DFT results

crystal & symmetry & system & observed & method & remark & result \\
\hline
Cs2PbCl2At2 & I4/mmm & neutral Pb vacancy, 35-atom cell & - & DFT (r2SCAN) & doubtful: the moment doesn't fit the electron count, so bands are partly filled on this k-mesh & net spin magnetisation per cell 1.5 Bohr magnetons; largest atomic spin magnetic moment 0.095 Bohr magnetons \\
hexagonal Hf$_5$Ir$_3$ & P6$_3$/mcm & - & - & DFT-PBEsol & - & density of states within about 0.4 eV of the Fermi energy 0.844 states/eV per atom \\
(100) tetragonal Ag$_8$Ga surface & I4/mmm & 8.5 Å film & - & rev-vdW-DF2 & - & calculated electronic band gap 0.00 eV \\
GaSb & P42/mnm & (001) surface, 8.7 Å film & GaSb (F-43m): electron affinity = 4.06 eV (approximate value) & vdW-DF-cx & - & electron affinity 4.03 eV \\
cubic Co$_3$Si & Pm$\bar{3}$m & neutral Si vacancy defect (VSi), 32-atom cell & - & DFT (r2SCAN) & - & mean radial displacement of the defect's first coordination shell (positive outward) -0.015 angstrom; maximum host-atom displacement Δr$_{max}$ 0.015 angstrom \\
monoclinic Ba$_4$Br$_5$Sb & C2/m & - & - & DFT (r2SCAN) & doubtful & m$_h$* (harmonic average over directions) 1.700 mₑ \\
(11$\bar{2}$0) rhombohedral CoMgO$_6$Y$_2$ surface & R$\bar{3}$ & 10.8 Å film & - & DFT (r2SCAN) & - & average nearest-neighbor distance 1.938 angstrom; film thickness measured between the outermost atomic centers 10.19 angstrom; minimum distance between any two atoms 1.735 angstrom \\
(001) orthorhombic Ca$_2$Na$_3$O$_6$Ta surface & Fddd & 14.6 Å film & - & hybrid DFT (HSE06) & - & ionization potential (IP) 4.59 eV \\
monoclinic C$_5$Mo$_2$Si$_3$ & Cm & neutral H interstitial (H$_{i}$), 30-atom cell, from the pure elements & - & r2SCAN+SOC & doubtful: it includes the strain energy of another functional's geometry & formation enthalpy 0.72 eV \\
cubic PtRh$_3$ & Pm$\bar{3}$m & neutral Pt vacancy defect (VPt), 32-atom cell & - & r2SCAN+SOC & - & density of states within about 0.4 eV of the Fermi energy 1.420 states/eV per atom \\
(010) orthorhombic TeZn surface & Pmmn & 13.2 Å film & bulk TeZn (F-43m): band gap = 2.26 eV (bulk) & hybrid DFT (HSE06) & - & calculated lowest direct band-gap energy E$_{dir}$ 2.369 eV \\
orthorhombic Cu$_2$Ni$_2$RhTa & Imm2 & - & - & rMS-RPBEl & - & cell volume per atom 12.2 A^3/atom \\